1. Ca4BiTe2Br (I4/mmm), (100) face, 12.5 Å film: DFT-PBEsol surface energy per unit area 0.36 J m⁻²
2. RhAuIn4 (P4/mmm), (101) surface, 11.1 Å film: DFT-PBEsol surface energy per unit area 0.84 J m⁻²
3. CaAg2S2 (P-3m1), (11-20) face, 10.3 Å film: DFT (LDA) surface energy per unit area 0.84 J m⁻²
4. Ba3Ag5 (Cmcm), (110) face, 8.9 Å film: MACE-MPA-0 (machine-learned potential) surface energy per unit area 0.48 J m⁻²
5. PdAu2In (I-4m2), (100) face, 10.3 Å film: OFR2 (remark: doubtful: it includes the strain energy of another functional's geometry) surface energy per unit area 1.14 J m⁻²
6. Ti4FeRh (P4/mmm), (110) face, 8.5 Å film: r2SCAN+rVV10 surface energy per unit area 2.45 J m⁻²
7. Ba4SbBr5 (C2/m), (110) surface, 9.5 Å film: hybrid DFT (HSE06) surface energy per unit area 0.25 J m⁻²
8. BaHAt (P4/nmm), (100) face, 11.8 Å film: PET-MAD-S 1.6 (machine-learned potential) surface energy per unit area 0.35 J m⁻²
9. RhZn2Ga (P63/mmc), (0001) surface, 4.0 Å film: optB88-vdW (remark: doubtful: it includes the strain energy of another functional's geometry) surface energy per unit area 1.22 J m⁻²
10. GaAl2B2As5 (R3m), (11-20) surface, 3.8 Å film: DFT-PBEsol surface energy per unit area 0.49 J m⁻²
11. Sc4InGaN2 (P-6m2), (11-20) face, 8.0 Å film: hybrid DFT (HSE06) (remark: doubtful: it includes the strain energy of another functional's geometry) surface energy per unit area 1.52 J m⁻²
12. Ca2Y2Au3 (R-3m), (0001) surface, 16.3 Å film: PET-MAD-S 1.6 (machine-learned potential) surface energy per unit area 0.88 J m⁻²
13. WRuB4 (P-6m2), (11-20) face, 7.3 Å film: DFT-PBEsol surface energy per unit area 3.46 J m⁻²
14. RhAsP (P21/c), (110) surface, 8.0 Å film: rev-vdW-DF2 (remark: doubtful: it includes the strain energy of another functional's geometry) surface energy per unit area 1.72 J m⁻²
15. Ti2PtAgAl2 (P-6m2), (11-20) face, 6.6 Å film: HSE03 (remark: doubtful: it includes the strain energy of another functional's geometry) surface energy per unit area 1.77 J m⁻²
16. Cd3S2Se (Cc), (010) face, 10.9 Å film: DFT-PBEsol surface energy per unit area 0.35 J m⁻²